Calculated properties

[transition-state theory on RPBE with r²SCAN+rVV10's prefactor] single Cu adatom at a triangular-microfacet step edge (B step) on the (111) face of Au (remark: the same calculation in r2SCAN+rVV10 missed its lab check on barriers): interlayer mass-transport rate per path, hopping mechanism, downward, at 25 °C = 6.9e+06 s⁻¹, interlayer mass-transport rate per path, hopping mechanism, downward, at 100 °C = 9.2e+07 s⁻¹, interlayer mass-transport rate per path, hopping mechanism, downward, at 250 °C = 1.8e+09 s⁻¹, interlayer mass-transport rate per path, hopping mechanism, downward, at 400 °C = 9.1e+09 s⁻¹
[transition-state theory on PBEsol with r²SCAN+rVV10's prefactor] Au monomer at a close-packed step on Cu(100) (remark: the same calculation in r2SCAN+rVV10 missed its lab check on barriers): interlayer mass-transport rate per path, hopping mechanism, downward, at 25 °C = 0.023 s⁻¹, interlayer mass-transport rate per path, hopping mechanism, downward, at 100 °C = 14 s⁻¹, interlayer mass-transport rate per path, hopping mechanism, downward, at 250 °C = 23000 s⁻¹, interlayer mass-transport rate per path, hopping mechanism, downward, at 400 °C = 1.3e+06 s⁻¹